First-principles data

Within HSE06, low-temperature orthorhombic sodium cyanide(001) surface (#59) (thickness t = 4.9 Å) is found to have a calculated band gap E$_g$ of 6.41 eV.
Within HSE06, a two-dimensional structure of Mn$_2$MgO$_8$ is found to have a calculated width of the largest electronic gap close to E$_F$ of 3.087 eV and a calculated HOMO-LUMO energy gap ΔE$_{HL}$ of 3.087 eV.
Within PBEsol, tetragonal AlB$_2$As$_3$ (#119) is found to have an enthalpy of formation of 0.01 eV atom⁻¹.
Within SevenNet-0 (machine-learned potential), tetragonal Y$_2$BaO$_2$ (#139) (remark: doubtful: it relaxed to a cell whose proportions differ from the given one's by over 8%; without LO-TO splitting) is found to have a highest optical phonon frequency at Γ of 427 cm-1.